Calculated properties

PET-MAD-S 1.6 (machine-learned potential) gives Al5Sn (Cmmm, no. 65) a Voigt–Reuss–Hill shear modulus of 18.19 GPa, a VRH-averaged elastic modulus E of 50.68 GPa, a ν_VRH of 0.393, a polycrystalline longitudinal sound velocity of 5.102 km s⁻¹, a polycrystalline shear wave velocity of 2.143 km s⁻¹ and a θ_D^el of 276.8 K. PET-OMAD-S (machine-learned potential) gives Sc3AlIr4 (Im-3m, no. 229) a Voigt–Reuss–Hill shear modulus of 84.11 GPa, a VRH-averaged elastic modulus E of 218.7 GPa, a highest Γ-point phonon frequency of the simulation cell of 309.5 1/cm, a ΔH_mix relative to ScIr (Pm-3m) and AlIr (Pm-3m) of 7.028 meV/atom, a ν_VRH of 0.300 and a polycrystalline longitudinal sound velocity of 4.851 km s⁻¹. PET-OMat-S (machine-learned potential) predicts that Nb2CSb (R-3m) has a Voigt–Reuss–Hill shear modulus of 51.94 GPa, a VRH-averaged elastic modulus E of 140.3 GPa, an elastic stiffness coefficient c11 of 236.7 GPa, an elastic stiffness coefficient c12 of 102.1 GPa, an elastic stiffness coefficient c13 of 123.6 GPa and an elastic stiffness coefficient c33 of 241.4 GPa. PET-OMat-S (machine-learned potential) gives MgAs2 (I4_122, no. 98) a Voigt–Reuss–Hill shear modulus of 15.29 GPa, a VRH-averaged elastic modulus E of 40.17 GPa, an elastic stiffness coefficient c11 of 41.95 GPa, an elastic stiffness coefficient c12 of 32.39 GPa, an elastic stiffness coefficient c13 of 27.65 GPa and an elastic stiffness coefficient c33 of 69.00 GPa. PET-MAD-S 1.6+D3(BJ) (machine-learned potential) gives Ga2Al2Te5Se (P1, no. 1) a Voigt–Reuss–Hill shear modulus of 19.45 GPa, a VRH-averaged elastic modulus E of 47.65 GPa, a highest Γ-point phonon frequency of the simulation cell of 381.8 1/cm, a ΔH_mix relative to GaAlSe3 (Cc) and GaAlTe3 (Cc) of 3.624 meV/atom, a ν_VRH of 0.225 and a polycrystalline longitudinal sound velocity of 3.324 km s⁻¹. PET-OMat-S (machine-learned potential) predicts that Li2CrOCl5 (Cm, no. 8) has a Voigt–Reuss–Hill shear modulus of 7.48 GPa, a VRH-averaged elastic modulus E of 19.62 GPa, a ν_VRH of 0.311, a polycrystalline longitudinal sound velocity of 3.631 km s⁻¹, a polycrystalline shear wave velocity of 1.903 km s⁻¹ and a θ_D^el of 222.4 K. BEEF-vdW predicts that In4Sb3P (Cm, no. 8) has a Voigt–Reuss–Hill shear modulus of 19.16 GPa, a VRH-averaged elastic modulus E of 49.07 GPa, a ν_VRH of 0.280, a hardness (Vickers, empirical estimate) of 2.893 GPa, a polycrystalline longitudinal sound velocity of 3.497 km s⁻¹ and a polycrystalline shear wave velocity of 1.932 km s⁻¹. rVV10 gives TiSnPtS6 (P3m1, no. 156) a Voigt–Reuss–Hill shear modulus of 25.36 GPa, a VRH-averaged elastic modulus E of 63.82 GPa, an elastic stiffness coefficient c11 of 142.5 GPa, an elastic stiffness coefficient c12 of 40.27 GPa and an elastic stiffness coefficient c13 of 19.68 GPa. PBEsol predicts that InGa3As2Sb2 (Pm, no. 6) has a Voigt–Reuss–Hill shear modulus of 30.20 GPa, a VRH-averaged elastic modulus E of 76.71 GPa, a ν_VRH of 0.270, a hardness (Vickers, empirical estimate) of 4.561 GPa, a polycrystalline longitudinal sound velocity of 4.160 km s⁻¹ and a polycrystalline shear wave velocity of 2.335 km s⁻¹. PET-MAD-S 1.6 (machine-learned potential) predicts that MgHg7SSe7 (P3m1, no. 156) has a Voigt–Reuss–Hill shear modulus of 14.83 GPa, a VRH-averaged elastic modulus E of 40.29 GPa, an elastic stiffness coefficient c11 of 67.40 GPa, an elastic stiffness coefficient c12 of 40.37 GPa, an elastic stiffness coefficient c13 of 32.93 GPa and an elastic stiffness coefficient c33 of 80.07 GPa. MACE-MPA-0 (machine-learned potential) gives Ga2B2As3Sb (R3m, no. 160) a Voigt–Reuss–Hill shear modulus of 36.98 GPa, a VRH-averaged elastic modulus E of 95.47 GPa, an elastic stiffness coefficient c11 of 130.1 GPa, an elastic stiffness coefficient c12 of 50.28 GPa, an elastic stiffness coefficient c13 of 43.74 GPa and an elastic stiffness coefficient c33 of 149.1 GPa. PET-OMat-S+D3(BJ) (machine-learned potential) gives Lu3H3I2ClBr3 (Cm) a Voigt–Reuss–Hill shear modulus of 18.84 GPa, a VRH-averaged elastic modulus E of 46.52 GPa and a ν_VRH of 0.235. PET-OMAD-S (machine-learned potential) gives NaCaP (P-62m, no. 189) a Voigt–Reuss–Hill shear modulus of 30.14 GPa, a VRH-averaged elastic modulus E of 73.31 GPa, an elastic stiffness coefficient c11 of 76.72 GPa, an elastic stiffness coefficient c12 of 25.19 GPa, an elastic stiffness coefficient c13 of 22.15 GPa and an elastic stiffness coefficient c33 of 95.96 GPa. HSE06 gives GeSi9C2 (Pmm2, no. 25) a Voigt–Reuss–Hill shear modulus of 83.56 GPa, a VRH-averaged elastic modulus E of 203.9 GPa, a ν_VRH of 0.220, a hardness (Vickers, empirical estimate) of 12.62 GPa, a polycrystalline longitudinal sound velocity of 8.904 km s⁻¹ and a polycrystalline shear wave velocity of 5.335 km s⁻¹. PBEsol gives CaAl2S4 (I422, no. 97) a Voigt–Reuss–Hill shear modulus of 25.95 GPa, a VRH-averaged elastic modulus E of 65.06 GPa, an elastic stiffness coefficient c11 of 60.75 GPa, an elastic stiffness coefficient c12 of 31.52 GPa and an elastic stiffness coefficient c13 of 20.61 GPa. LDA gives MgO (F-43m, no. 216) a Voigt–Reuss–Hill shear modulus of 47.46 GPa, a VRH-averaged elastic modulus E of 127.1 GPa, an elastic stiffness coefficient c11 of 158.2 GPa, an elastic stiffness coefficient c12 of 118.8 GPa and an elastic stiffness coefficient c44 of 84.18 GPa. Measurements on MgO (Fm-3m) find a Young's modulus of 332 GPa (Kodak Irtran 5). Measurements on MgO (periclase, Fm-3m) find a shear modulus of 130.3 GPa (298 K). MACE-MPA-0 (machine-learned potential) predicts that Rb3NbO4 (I4/mmm, no. 139) has a Voigt–Reuss–Hill shear modulus of 31.31 GPa, a VRH-averaged elastic modulus E of 81.24 GPa, an elastic stiffness coefficient c11 of 125.5 GPa, an elastic stiffness coefficient c12 of 54.08 GPa, an elastic stiffness coefficient c13 of 42.65 GPa and an elastic stiffness coefficient c33 of 85.86 GPa. SevenNet-0 (machine-learned potential) gives Mg3AlN3 (P4/mmm, no. 123) a Voigt–Reuss–Hill shear modulus of 47.63 GPa, a VRH-averaged elastic modulus E of 125.0 GPa, an elastic stiffness coefficient c11 of 246.7 GPa, an elastic stiffness coefficient c12 of 71.61 GPa, an elastic stiffness coefficient c13 of 32.18 GPa and an elastic stiffness coefficient c33 of 237.5 GPa. PBEsol predicts that Ac4N2Se3 (C2/m, no. 12) has a Voigt–Reuss–Hill shear modulus of 23.70 GPa, a VRH-averaged elastic modulus E of 60.42 GPa, a ν_VRH of 0.275, a polycrystalline longitudinal sound velocity of 3.106 km s⁻¹ and a polycrystalline shear wave velocity of 1.732 km s⁻¹. SevenNet-l3i5 (machine-learned potential) predicts that Mo2Ru3Ni (P-6m2, no. 187) has a Voigt–Reuss–Hill shear modulus of 41.58 GPa, a VRH-averaged elastic modulus E of 117.5 GPa, an elastic stiffness coefficient c11 of 287.1 GPa, an elastic stiffness coefficient c12 of 213.2 GPa, an elastic stiffness coefficient c13 of 161.6 GPa and an elastic stiffness coefficient c33 of 381.3 GPa. PBEsol gives Ba2LaFeO6 (Fm-3m, no. 225) (remark: not the ground state) a Voigt–Reuss–Hill shear modulus of 54.25 GPa, a VRH-averaged elastic modulus E of 143.9 GPa, an elastic stiffness coefficient c11 of 260.6 GPa, an elastic stiffness coefficient c12 of 76.29 GPa, an elastic stiffness coefficient c44 of 37.49 GPa and a largest atomic spin magnetic moment of 2.321 μ_B. MACE-MPA-0 (machine-learned potential) gives La4AlGa3 (Cm, no. 8) (remark: doubtful: the cell is unstable against strain in DFT) a Voigt–Reuss–Hill shear modulus of 15.58 GPa, a VRH-averaged elastic modulus E of 40.92 GPa, a ν_VRH of 0.313, a polycrystalline longitudinal sound velocity of 3.138 km s⁻¹, a polycrystalline shear wave velocity of 1.637 km s⁻¹ and a θ_D^el of 179.0 K. SevenNet-0 (machine-learned potential) gives Ni3Cu2Pt (C2/m, no. 12) a Voigt–Reuss–Hill shear modulus of 47.90 GPa, a VRH-averaged elastic modulus E of 132.2 GPa, a highest Γ-point phonon frequency of the simulation cell of 235.8 1/cm, a ΔH_mix relative to NiPt (R-3m) and NiCu (R-3m) of -36.47 meV/atom, a ν_VRH of 0.380 and a polycrystalline longitudinal sound velocity of 4.642 km s⁻¹. PET-OMat-S (machine-learned potential) gives HfRhSi2 (Pmn2_1, no. 31) a Voigt–Reuss–Hill shear modulus of 58.89 GPa, a VRH-averaged elastic modulus E of 158.2 GPa, a ν_VRH of 0.344, a polycrystalline longitudinal sound velocity of 5.168 km s⁻¹, a polycrystalline shear wave velocity of 2.523 km s⁻¹ and a θ_D^el of 341.0 K. PBEsol predicts that HfPb2GeO8 (Immm) has a Voigt–Reuss–Hill shear modulus of 65.98 GPa, a VRH-averaged elastic modulus E of 175.2 GPa, a ν_VRH of 0.328, a polycrystalline longitudinal sound velocity of 5.423 km s⁻¹ and a polycrystalline shear wave velocity of 2.745 km s⁻¹. PBEsol gives CsLiAgCl2I (P2_1, no. 4) a Voigt–Reuss–Hill shear modulus of 3.34 GPa, a VRH-averaged elastic modulus E of 8.91 GPa, a highest Γ-point phonon frequency of the simulation cell of 408.2 1/cm, a ΔH_mix relative to CsLi2Cl2I (P21/m) and CsAg2Cl2I (P21/m) of 5.355 meV/atom, a ν_VRH of 0.332 and a polycrystalline longitudinal sound velocity of 1.840 km s⁻¹. PET-OMat-S (machine-learned potential) predicts that In4AlP2As3 (R3m, no. 160) has a Voigt–Reuss–Hill shear modulus of 29.65 GPa, a VRH-averaged elastic modulus E of 75.26 GPa, an elastic stiffness coefficient c11 of 99.53 GPa, an elastic stiffness coefficient c12 of 34.56 GPa, an elastic stiffness coefficient c13 of 28.25 GPa and an elastic stiffness coefficient c33 of 107.8 GPa. PET-OMAD-S (machine-learned potential) gives Mg2AuAg (P4/mmm) a Voigt–Reuss–Hill shear modulus of 30.32 GPa, a VRH-averaged elastic modulus E of 80.35 GPa, an elastic stiffness coefficient c11 of 132.4 GPa, an elastic stiffness coefficient c12 of 28.86 GPa, an elastic stiffness coefficient c13 of 68.88 GPa and an elastic stiffness coefficient c33 of 91.74 GPa. PET-OMAD-S+D3(BJ) (machine-learned potential) gives Ga2AlAs2P (Cm, no. 8) a Voigt–Reuss–Hill shear modulus of 39.19 GPa, a VRH-averaged elastic modulus E of 100.3 GPa, a highest Γ-point phonon frequency of the simulation cell of 433.7 1/cm, a ΔH_mix relative to Ga2AlP3 (Cmc21) and Ga2AlAs3 (Cmc21) of 3.517 meV/atom, a ν_VRH of 0.279 and a hardness (Vickers, empirical estimate) of 5.917 GPa. r2SCAN predicts that naumannite (Ag2Se) has a Voigt–Reuss–Hill shear modulus of 14.00 GPa, a VRH-averaged elastic modulus E of 39.20 GPa, a ν_VRH of 0.401, a polycrystalline longitudinal sound velocity of 3.224 km s⁻¹, a polycrystalline shear wave velocity of 1.313 km s⁻¹ and a θ_D^el of 162.8 K. Measurements on it find a Debye temperature of 141 K (298 K). PET-OMat-S (machine-learned potential) predicts that BaHBrCl (Pm, no. 6) has a Voigt–Reuss–Hill shear modulus of 7.71 GPa, a VRH-averaged elastic modulus E of 21.01 GPa, a highest Γ-point phonon frequency of the simulation cell of 4257 1/cm, a ΔH_mix relative to BaHBr2 (P2/m) and BaHCl2 (P2/m) of 10.76 meV/atom, a ν_VRH of 0.363 and a polycrystalline longitudinal sound velocity of 3.089 km s⁻¹. r2SCAN predicts that Sc4LaBi3O12 (P1, no. 1) has a Voigt–Reuss–Hill shear modulus of 64.99 GPa, a VRH-averaged elastic modulus E of 162.9 GPa, a highest Γ-point phonon frequency of the simulation cell of 682.6 1/cm, a ΔH_mix relative to ScBiO3 (Cc) and ScLaO3 (Cc) of 5.925 meV/atom, a ν_VRH of 0.253 and a polycrystalline longitudinal sound velocity of 5.337 km s⁻¹.